Calculated properties

At the r²SCAN level, the (100) face of Hg2SeTe [#31] (13.4 Å thick film) shows an ionization energy of 5.2 eV.

According to HSE06, the (010) face of magnesium mercury zinc sulfide (MgHgZnS3) [#44] (4.0 Å thick film) has an ionization energy of 6.5 eV.

At the LDA level, a sheet of TlAu3O6 [C2/m] (2 layers) shows an ionization energy of 6.8 eV.

At the LDA level, the (100) surface of BaZnO2 [Pna21] (6.3 Å film) shows an ionization energy of 3.6 eV.

At the r2SCAN+D4+SOC level, the (110) face of indium gallium antimonide (InGa2Sb3) [#36] (8.6 Å thick film) shows an ionization energy of 4.8 eV.

At the MS0 level, a 2D form of PdSeO3 (palladium selenite) [#12] (3-layer-thick film) shows an ionization energy of 5.2 eV.

According to HISS, the (100) face of cesium sodium telluride (CsNaTe) [#129] (7.9 Å thick film) has an ionization energy of 4.4 eV.

At the PBEsol level, the (111) face of vacancy-ordered double perovskite cesium tellurium chloride (18.1 Å thick film) shows an ionization energy of 6.0 eV.

At the HSE06 level, the (100) surface of CdZn2O3 [I-4m2] (6.6 Å film) shows an ionization energy of 6.4 eV.

At the rev-vdW-DF2 level, a (11-20) film of SrAlSiH (about 8 Å thick, with F for the outermost H) shows an ionization energy of 4.3 eV.

According to LAK, the (100) face of SrB2C2 [#140] (10.8 Å thick film) has an ionization energy of 4.6 eV.

At the r2SCAN+D3(BJ)-ATM level, the (010) surface of MgHg2SSe2 [Cmc21] (7.3 Å film) shows an ionization energy of 6.0 eV.

According to r²SCAN, a 2D form of copper tin bromide (Cu2SnBr6) has an ionization energy of 6.0 eV.

According to r2SCAN+D3(BJ), the (010) face of magnesium cadmium zinc selenide (Mg2CdZnSe4) [#8] (10.4 Å thick film) has an ionization energy of 6.3 eV.

According to r²SCAN, the (001) face of monoclinic lead selenate (7.0 Å thick film) has an ionization energy of 7.8 eV.

According to r²SCAN, the (100) face of strontium calcium sulfide (SrCa4S5) [#12] (11.6 Å thick film) has an ionization energy of 4.6 eV.

At the LDA level, a 2D form of dehydroxylated pyrophyllite (Al2Si4O11) (1 monolayer) shows an ionization energy of 7.2 eV.

According to r²SCAN, the (11-20) surface of Rb2LiIrH6 [P-3m1] (11.8 Å film) has an ionization energy of 4.1 eV.

At the PBEsol+D3(BJ) level, the (100) face of MgAl2GeN4 [#121] (11.3 Å thick film) shows an ionization energy of 6.0 eV.

According to r²SCAN, the (010) face of monoclinic ferric arsenate (12.2 Å thick film) (remark: not the ground state) has an ionization energy of 7.3 eV.

At the vdW-DF3-opt1 level, the (11-20) face of potassium beryllium phosphide (K4BeP2) [#166] (13.8 Å thick film) shows an ionization energy of 2.9 eV.

At the PBEsol level, the (11-20) surface of PbHfO3 [R-3] (8.5 Å film) shows an ionization energy of 6.0 eV.

At the r²SCAN level, the (100) face of beryllium copper bromide (BeCu2Br4) [#121] (11.2 Å thick film) shows an ionization energy of 5.8 eV.

At the LDA level, a 2D form of calcium thallium iodide (CaTlI3) shows an ionization energy of 6.0 eV.